First-principles data

Task: estimate the r²SCAN+rVV10 result for the (01-14) surface of Cd2ZnTe2Se [P3m1].
Answer: E$_{surf}$ 0.4 J/m2

Q: What does r²SCAN+rVV10 give for the (111) surface of TlSeS [C2]?
A: The E$_{surf}$ is 0.3 J/m2.